Formula & Space group & Functional & Electronic permittivity & Lowest optical vibration at Γ [cm⁻¹] & Highest vibration at Γ, with the longitudinal shift [cm⁻¹] \\
\hline
wolframite-type NbO$_4$Sc & P2/c & HSE06 & 4.57 & 141 & 868 \\